Simulation summary

Ca3Mg6SnGeSi3(11-22) slab (P6_3); DFT (r2SCAN) (remark: may be polar); γ_surf 0.9 J/m2
Cu2HfTe3 (C2/m), temperature: 600, bands: hse06, carriers: holes, doping: 19; perturbation theory (r²SCAN); ion-clamped dielectric constant passed to AMSET 14.6
K3V5O14 (P-1); r²SCAN+rVV10; calculated bandgap 2.6 eV
Ba3La4O9(01-15) slab (R3); DFT (r2SCAN); γ_surf 0.8 J/m2
Rb2PdAs2 (Cmcm); r²SCAN+rVV10; volume 30 A^3/atom
Ag2BeSiS4 (I-42m); hybrid DFT (HSE06); calculated bandgap 2.7 eV
TiSn3O8 (Cmmm); DFT (r2SCAN); volume 12 A^3/atom
KYMg6Se4S4 (P-3m1), temperature: 300; Boltzmann equation in PET-MAD, on a structure that the potential relaxed and DFT didn't; relative weight of the Wigner coherence term in κ_lat at room temperature (BTE with an ML interatomic potential) 2.00 %; proportion of heat-carrying phonon scattering due to 4-phonon interactions at room temperature (Peierls-Boltzmann equation, machine-learning force field) 11.0 %; phonon mean free path at 50% cumulative lattice thermal conductivity at room temperature (BTE, machine-learning potential) 29.9 nm; BTE-calculated a-axis lattice thermal conductivity κL at room temperature using a machine learning potential (MLP) 10.87 W m-1 K-1; BTE-calculated LTC along the b axis at room temperature using a machine-learning force field (MLFF) 10.87 W m-1 K-1; κL along c at room temperature (MLIP-BTE) 2.26 W m-1 K-1
Ag2MgGeTe4 (I-42m); DFT (r2SCAN); volume 32 A^3/atom
Bi2TeSe2 (P-3m1); DFT (r2SCAN); modulus of rigidity (G) 12 GPa; elastic modulus (E) 31 GPa
Cu2Al2Te3Se (Fmm2); r²SCAN+rVV10; volume 26 A^3/atom
hafnium silicon telluride (P4/nmm); r²SCAN+D4; crystal density 8.24 g/cm³; E_compound − E_competing phases -18 meV per atom; N(EF) 0.21 per eV per atom [experimental value: density 8.47 g/cm³ (calculated from lattice parameters)]
ZrV(BO3)2 (R-3); hybrid HSE06, at 300 K with vibrations; mean atomic volume at room temperature from the HSE06 hybrid functional with lattice vibrations included 10.24 A^3/atom
Ni2HfS4 (I4_1/a); DFT (r2SCAN); modulus of rigidity (G) 48 GPa; elastic modulus (E) 127 GPa
TlPbCuSiO4 (Pc); r²SCAN+U; net magnetization 0.0 μ_B/atom
LaAl2N3 (Cmc21); DFT (r2SCAN); enthalpy of formation -1.6 eV/atom
CdIn5O8 (F-43m); r²SCAN+rVV10; intraband plasma frequency for a-axis polarisation 2.93 eV; intraband plasma frequency for b-axis polarisation 2.93 eV; intraband plasma frequency for c-axis polarisation 2.93 eV; plasma frequency maximized over polarization directions 2.93 eV
GdAu3O6 (I4_1/a), gap: HSE06, wavelength: 1064, thickness: 500; r²SCAN with independent particles and HSE06's gap; spread in the absorption edge across light polarizations 0.01 eV; α(1064 nm) 0.00 per μm; theoretical maximum solar cell efficiency for a film 500 nm thick 2.3 %; electronic contribution to the relative permittivity at the independent-particle level 5.86; Vd 15.3
Mg3NbN3F (Pm-3m); r²SCAN, from the optical spectrum; conduction-electron plasma energy 4.66 eV
Ca2Al3O6 (I-43m); PBEsol, at 300 K with vibrations; V(300 K) from PBEsol including phonons 16.62 A^3/atom
Sc2Si2O7 (P43212), gap: G0W0; the Bethe-Salpeter equation (on r²SCAN's bands, from G0W0's gap); calculated optical gap (first bright exciton, based on the G₀W₀ band gap) 6.69 eV
AgMg2AlS4 (I-42m); DFT (r2SCAN); LTC in the direction of easiest heat flow at room temperature from the phonon Boltzmann equation at the r2SCAN level 3.82 W m-1 K-1
Cu8Al (I4/mmm), spin-orbit: if heavy; DFT (r2SCAN); 300 K resistivity of 8-nm-wide square nanowires from r2SCAN, corrected for spin-orbit interaction where applicable 10.8 μΩ·cm
NiCo2Te4 (Fd-3m), spin-orbit: if heavy; Ziman's formula (on r²SCAN's electron-phonon coupling, with PBEsol's spin-orbit correction); phonon-limited TCR at room temperature (r2SCAN, including any SOC correction) 0.365 % per K